DFT results

## Ca3Zn2Al9 in Immm
r2SCAN meta-GGA results
small-sphere absorption in water over the 400–700 nm range: 9.9 μm²/μm³
small-sphere absorption in water over the 700–1350 nm range: 4.5 μm²/μm³

## YbNiGa2 in Cmcm
r2SCAN meta-GGA results
small-sphere absorption in water over the 400–700 nm range: 18 μm²/μm³
small-sphere absorption in water over the 700–1350 nm range: 5.7 μm²/μm³

## Mg3Pd4Cu in R-3m
r2SCAN meta-GGA results
small-sphere absorption in water over the 400–700 nm range: 26 μm²/μm³
small-sphere absorption in water over the 700–1350 nm range: 5.2 μm²/μm³

## TbCo3B2 in P6/mmm
r2SCAN meta-GGA results
small-sphere absorption in water over the 400–700 nm range: 16 μm²/μm³
small-sphere absorption in water over the 700–1350 nm range: 4.7 μm²/μm³

## ScPd3Pt in C2/m
r2SCAN meta-GGA results
small-sphere absorption in water over the 400–700 nm range: 13 μm²/μm³
small-sphere absorption in water over the 700–1350 nm range: 5.0 μm²/μm³

## Al2C in P-3m1
r2SCAN meta-GGA results
small-sphere absorption in water over the 400–700 nm range: 13 μm²/μm³
small-sphere absorption in water over the 700–1350 nm range: 9.2 μm²/μm³

## Ba2Ag3ZnGa4 in P-4m2
r2SCAN meta-GGA results
small-sphere absorption in water over the 400–700 nm range: 26 μm²/μm³
small-sphere absorption in water over the 700–1350 nm range: 4.7 μm²/μm³

## Ca3Cu2In9 in Immm
r2SCAN meta-GGA results
small-sphere absorption in water over the 400–700 nm range: 12 μm²/μm³
small-sphere absorption in water over the 700–1350 nm range: 4.1 μm²/μm³

## CaRhIn6 in P4/mmm
r2SCAN meta-GGA results
small-sphere absorption in water over the 400–700 nm range: 13 μm²/μm³
small-sphere absorption in water over the 700–1350 nm range: 5.9 μm²/μm³

## Y3Ga4Ge2 in C2/m
r2SCAN meta-GGA results
small-sphere absorption in water over the 400–700 nm range: 13 μm²/μm³
small-sphere absorption in water over the 700–1350 nm range: 4.3 μm²/μm³

## Y4Si3 in I-43d
r2SCAN meta-GGA results
small-sphere absorption in water over the 400–700 nm range: 17 μm²/μm³
small-sphere absorption in water over the 700–1350 nm range: 5.0 μm²/μm³

## MgPdSn in F-43m
r2SCAN meta-GGA results
small-sphere absorption in water over the 400–700 nm range: 41 μm²/μm³
small-sphere absorption in water over the 700–1350 nm range: 1.4 μm²/μm³

## MgRh2CuB in P4/mmm
r2SCAN meta-GGA results
small-sphere absorption in water over the 400–700 nm range: 16 μm²/μm³
small-sphere absorption in water over the 700–1350 nm range: 4.8 μm²/μm³

## Cu9Ga2Ge in P4/mmm
r2SCAN meta-GGA results
small-sphere absorption in water over the 400–700 nm range: 25 μm²/μm³
small-sphere absorption in water over the 700–1350 nm range: 2.2 μm²/μm³

## ZrTiSnC in P-3m1
r2SCAN meta-GGA results
small-sphere absorption in water over the 400–700 nm range: 13 μm²/μm³
small-sphere absorption in water over the 700–1350 nm range: 6.5 μm²/μm³

## Ca2Co2Ir3B4 in Fmmm
r2SCAN meta-GGA results
small-sphere absorption in water over the 400–700 nm range: 16 μm²/μm³
small-sphere absorption in water over the 700–1350 nm range: 5.4 μm²/μm³